Computed values

clean (110) surface of tungsten, C atom (in C4F3; bonded to F and C, and to 3 W of the surface) of reacted hexafluorobutadiene (split into 3 × F (on W) and C4F3 (on W)), 0.88 nm⁻² coverage by r²SCAN on r²SCAN+rVV10 geometries (remark: other products may be lower) => Bader charge of C (ground state) 0.05 e, Bader charge of C (with the core hole, counting its charge) -0.60 e, adsorbate's gain of Bader electrons with the core hole (which overstates the charge transfer) 0.97